{"compound": "MnWTi", "space_group": "Cmcm", "method": "r2SCAN", "theoretical energy gap including spin-orbit interaction [eV]": 0.00}
{"compound": "gold monosulfide", "space_group": "C2/c", "method": "HSE06", "theoretical energy gap including spin-orbit interaction [eV]": 0.00}
{"compound": "Zr₂PuN₄", "space_group": "Cmcm", "method": "r2SCAN", "theoretical energy gap including spin-orbit interaction [eV]": 0.00}
{"compound": "Al₂PtPd₂", "space_group": "Cmc2₁", "method": "r2SCAN", "theoretical energy gap including spin-orbit interaction [eV]": 0.00}
{"compound": "Hf4SnGeN2", "space_group": "P-6m2", "method": "r2SCAN", "theoretical energy gap including spin-orbit interaction [eV]": 0.00}
{"compound": "BiIn₂As", "space_group": "I4̄2d", "method": "HSE06", "theoretical energy gap including spin-orbit interaction [eV]": 0.00}
{"compound": "InPt₆Ni₅", "space_group": "P2/m", "method": "r2SCAN", "theoretical energy gap including spin-orbit interaction [eV]": 0.00}
{"compound": "Ir₂NiYB₂", "space_group": "Cmmm", "method": "r2SCAN", "theoretical energy gap including spin-orbit interaction [eV]": 0.00}
{"compound": "Ti₃PdTe₆", "space_group": "R3̄", "method": "r2SCAN", "theoretical energy gap including spin-orbit interaction [eV]": 0.00}
{"compound": "Ta2WS6", "space_group": "C2/m", "method": "HSE06", "theoretical energy gap including spin-orbit interaction [eV]": 0.00}
{"compound": "Pt₂Ni₂ZrHf₂As₄", "space_group": "Pm", "method": "HSE06", "theoretical energy gap including spin-orbit interaction [eV]": 0.00}
{"compound": "Pd₃IrSc₄", "space_group": "P4/mmm", "method": "r2SCAN", "theoretical energy gap including spin-orbit interaction [eV]": 0.00}
{"compound": "SnAuTb", "space_group": "P6₃mc", "method": "r2SCAN", "remark": "4f levels left out", "theoretical energy gap including spin-orbit interaction [eV]": 0.00}
{"compound": "Au₂CaSi", "space_group": "Cmcm", "method": "r2SCAN", "theoretical energy gap including spin-orbit interaction [eV]": 0.00}
{"compound": "Sn₂Pt₂Sr", "space_group": "P4/nmm", "method": "r2SCAN", "theoretical energy gap including spin-orbit interaction [eV]": 0.00}
{"compound": "Ba2Au7Sb", "space_group": "P-4m2", "method": "HSE06", "theoretical energy gap including spin-orbit interaction [eV]": 0.00}
{"compound": "Pt₅Fe₄Mg", "space_group": "P4/mmm", "method": "r2SCAN", "theoretical energy gap including spin-orbit interaction [eV]": 0.00}
{"compound": "FeCoSb₄O₁₂", "space_group": "Cmmm", "method": "r2SCAN+U", "theoretical energy gap including spin-orbit interaction [eV]": 0.13}
{"compound": "IrCoSc₂", "space_group": "Fm3̄m", "method": "r2SCAN", "theoretical energy gap including spin-orbit interaction [eV]": 0.00}
{"compound": "IrNiAsO₆", "space_group": "P3̄1c", "method": "r2SCAN+U", "theoretical energy gap including spin-orbit interaction [eV]": 0.00}
{"compound": "Sn₃PdRh₂La₃", "space_group": "P6̄2m", "method": "r2SCAN", "theoretical energy gap including spin-orbit interaction [eV]": 0.00}
{"compound": "TlMgP", "space_group": "R3̄m", "method": "HSE06", "theoretical energy gap including spin-orbit interaction [eV]": 0.00}
{"compound": "Ta2RhPt", "space_group": "I4/mmm", "method": "r2SCAN", "theoretical energy gap including spin-orbit interaction [eV]": 0.00}
{"compound": "AuSc₆P₂Se₃", "space_group": "C2/m", "method": "r2SCAN", "theoretical energy gap including spin-orbit interaction [eV]": 0.00}